Formula; Symmetry; Theory; Remark; Formation energy [eV atom⁻¹]
Fe4Pd; R-3m; r2SCAN; doubtful: it includes the strain energy of another functional's geometry; -0.01